First-principles data

compound  system  functional  remark  outward kinetic energy left to the CuO once it has escaped (estimated after a recoil of 7.744 eV) [eV]  outward kinetic energy left to the CuO once it has escaped (estimated after a recoil of 8.047 eV) [eV]  outward kinetic energy left to the CuO once it has escaped (estimated after a recoil of 8.69 eV) [eV]  outward kinetic energy left to the CuO once it has escaped (estimated after a recoil of 9.168 eV) [eV]
surface obtained by adding 1.5 O atoms per nm² to bare Cu(111)  recoil ejection of CuO from the surface, kick along the outward normal to the group CuO as a whole with ligands that it shared with its neighbours, which has 9 Cu-Cu and 2 O-Cu bonds to the surface and whose Cu lies 1.09 Å below the highest atom, 0.66 nm² cell at 0 K  r2SCAN molecular dynamics  not checked against measurements  0.07  0.37  0.81  0.55